[rev-vdW-DF2] adsorbed SiH3Cl on the Ru/Si-terminated (110) surface of CsCl-type RuSi (remark: some starts fell apart, so it may be short-lived): shortest bond from adsorbate Si to surface Ru = 2.43 Å, shortest bond from adsorbate H to surface Ru = 1.68 Å, longest Si-H bond length within the adsorbate = 1.82 Å, Si-Cl bond length within the adsorbate = 2.09 Å